DFT results

| Crystal | Space group | System | Functional | Average isomer shift relative to Ru metal [mm/s] |
|---|---|---|---|---|
| CrGa4Ru5 | P4/mmm | 99Ru Mössbauer spectrum | r2SCAN meta-GGA | -0.46 |